First-principles data

With PET-OMat-S (machine-learned potential), we obtain for a neutral vacant Ge site (site 5 of 6) in ordered Si0.5Ge0.5 (Cm) (Si-rich limit, 36-atom supercell) a formation energy of 3.14 eV.